Computed values

Formula; Space group; Method; Wavelength (dip in reflectance) [nm]; Reflectance (dip in reflectance) [%]
HfRhCuGa; F-43m; r2SCAN; 550; 34
FrTlH; R-3m; r²SCAN+rVV10; 520; 34
VRu5Ga4; P4/mmm; r2SCAN; 600; 49
CaLaCu4; Immm; r2SCAN; 530; 47
SrLaPt2Ga2; P-3m1; r2SCAN; 420; 32
Ba2CaPd3Bi4; P-4m2; r²SCAN+rVV10; 560; 33
PdCuSn2; P-3m1; r2SCAN; 740; 68
ScZrPt6; P4/mmm; r2SCAN; 530; 55
Ca2Ni3ZnGe4; P-4m2; r2SCAN; 410; 33
HfTiAs2; P63mc; r2SCAN; 450; 39
antiperovskite La3AlN; Pm-3m; r²SCAN+rVV10; 520; 49
Y3Pd12Ag; P4/mmm; r2SCAN; 660; 43
V2W; Fd-3m; r2SCAN; 670; 56
Ba8Pt3Cu; R-3m; r²SCAN+rVV10; 430; 12
Rb3Ag2PbCl9; P-3m1; r²SCAN+rVV10; 520; 2
Ni3Zn2Sn2; R3m; r2SCAN; 420; 38